Calculated properties

r²SCAN on r²SCAN+rVV10 geometries run on unsupported 5-cation-layer HfO2 (100) slab cleaved from the monoclinic P21/c phase, clean surface (remark: not checked against measurements) finished: surface energy (mean of both faces) = 2.18 J/m², energy relative to the bulk monoclinic (P21/c) phase = 741.5 meV per cation, magnitude of the difference between its faces' vacuum levels = 0.25 eV